First-principles data

Within BLYP, NaLiNb₂O₆ (sodium lithium niobium oxide) [No. 146] (remark: doubtful: it includes the strain energy of another functional's geometry) is found to have an excess enthalpy over a mechanical mixture of R-3 LiNbO₃ and R-3 NaNbO₃ of 8.885 meV atom⁻¹.